First-principles data

amorphous HfO2 film surface with an areal OH density of 6.7/nm², reaction Si3H8 → SiH(SiH3)2* + H*, simulation cell cross-section 1.19 nm²
functional: r2SCAN+rVV10
remark: not checked against measurements; one patch of a glass that a learned potential made
ΔE_rxn (separated reactants → adsorbed products): 0.25 eV